At the RPBE//rev-vdW-DF2 level, NH2 adsorbed on Ru(0001) precovered with 9.8 NH per nm² (1.02 nm² cell) (remark: the same calculation in rev-vdW-DF2 missed its lab check on clean surfaces; the layer rearranges into a higher form than its reference, and a lower one may exist) shows an E$_{form}$ using NH$_3$ gas and H$_2$ gas as references of 0.78 eV and a change in E$_{ads}$ with respect to the pristine surface (positive = less strongly bound) of 0.97 eV.